With DFT-HSE06, we obtain for an N atom (bonded to 4 Ga at 1.98 to 2.15 Å and 1 Al at 2.21 Å; 4.9 Å from the defect's centre; 1.4 Å into the GaN from the interface at the Ga face (0001) of GaN) at an N vacancy (charge +3; 3.5 Å into the Al0.25Ga0.75N from the interface at the Ga face (0001) of GaN) in a stack of pseudomorphic Al0.25Ga0.75N on GaN(0001) (remark: one small model of the interface; the alloy is an ordered stand-in) an intrinsic-atomic-orbital (IAO) charge of N (ground state) of -0.88 e.
Calculations on an N atom (bonded to 1 Si at 1.88 Å and 3 Ga at 1.91 to 1.97 Å; bonded to the added Si; 1.5 Å into the GaN from the interface at the Ga face (0001) of GaN) at a Ga dangling bond (backed by three N) with Si in place of the Ga (charge 0; 0.6 Å into the GaN from the interface at the Ga face (0001) of GaN) in a stack of slab of GaN with SiO2-covered polar faces with DFT-HSE06 (remark: one small model of the interface) yield an intrinsic-atomic-orbital (IAO) charge of N (ground state) of -0.90 e.